Cd(PF6)Cl (space group P1) by r2SCAN+rVV10 => energy above hull 24 meV/atom, cohesive energy 3.80 eV/atom, density 3.85 g/cm³